DFT results

optB88-vdW//rev-vdW-DF2 run on elementary step WOI2* + * → WI2* + O* on W(110) (remark: the same calculation in rev-vdW-DF2 missed its lab check; further bonds break past the saddle) finished: activation energy (Ea) relative to the adsorbed reactant state = 0.72 eV
r2SCAN+rVV10 run on organosilicate glass (SiCOH) with two methyl groups to three Si (modelled as Si27C18O45H54), reaction Si-O + HF → Si-F + H-O of one molecule with one Si-O bond, at one 1.61 Å bond picked as typical, with the attacked Si bonded to 4 O, and the leaving O to 2 Si at an angle of 145° to the bond (remark: barely checked against measurements; the glass is a bond-switching model; probably about 0.2 eV too low, to judge by coupled cluster on molecules; the highest of 2 saddles) finished: ETS (vs. free gas + empty glass) = 0.88 eV, ETS − E(lowest state of the molecule beside the bond) = 1.36 eV
CCSD(T)//PBE0-D3(BJ) run on gas-phase reaction Sb(SiMe3)3 + HF → Sb(SiMe3)2F + SiHMe3 (remark: not checked against measurements) finished: 298 K reaction enthalpy = 37.0 kJ/mol
transition-state theory on rev-vdW-DF2//r2SCAN+rVV10 run on amorphous Si2N2O (1.7 NH2/nm², 3.4 OH/nm², 3.4 NH/nm²), reaction O-H* + B2H6 → O-BH2* + BH3* + H2 (with further changes of bonds), A = 1.18 nm², P = 10 Pa (remark: this method missed its lab check on sticking probabilities; a lower path may exist; its edge-sharing tetrahedra may be unusually reactive; one patch of a glass that a learned potential made; other bonds change too; the slab has a lower form) finished: Arrhenius activation energy for reaction from the adsorbed state (250 °C) = 0.75 eV, log10 of the first-order rate constant for reaction of the adsorbed species, in s⁻¹, at 250 °C = 4.3, decadic logarithm of the reverse reaction rate constant, k in s⁻¹, at 250 °C = 4.7, log10 of the reaction probability per impingement at T = 250 °C = -8.3
transition-state theory with Eckart tunneling on r2SCAN-D4//ωB97X-D3(BJ) run on gas-phase ligand exchange SiCl4 + SiH2Cl2 → SiHCl3 + SiHCl3 (remark: not checked against measurements) finished: log10 of the bimolecular rate constant in cm³/(molecule·s) at 100 °C (high-pressure limit) = -38.9, log10 of the bimolecular rate constant in cm³/(molecule·s) at 200 °C (high-pressure limit) = -33.8, log10 of the bimolecular rate constant in cm³/(molecule·s) at 300 °C (high-pressure limit) = -30.5, log10 of the bimolecular rate constant in cm³/(molecule·s) at 400 °C (high-pressure limit) = -28.1
rev-vdW-DF2 run on RhH(CO)3 adsorbed on the Rh(111) surface finished: Bader net charge Q_ads = -0.39 e, Δφ on adsorption at 1.01 nm² per adsorbate = 0.40 eV, top harmonic vibrational frequency of the adsorbed species = 2027 cm^-1
PBE0-D3(BJ) run on gaseous Ga(NMe2)2 finished: molecular dipole moment = 0.38 D, energy of the highest occupied molecular orbital = -5.34 eV, calculated ΔE_HOMO-LUMO = 2.82 eV, zero-point energy (ZPE) = 427.2 kJ/mol, S° at T = 298 K = 428 J/(mol K), strongest IR band position (harmonic) = 2969 cm^-1
scalar-relativistic r2SCAN run on isolated neutral K–Hf diatomic system, interaction energy as a fraction of the bare internuclear repulsion, lowest state identified (remark: not checked against measurements) finished: screening function of the repulsive pair potential at 0.7 Å = 0.0208, screening function of the repulsive pair potential at 0.8 Å = 0.0145, screening function of the repulsive pair potential at 0.9 Å = 0.0101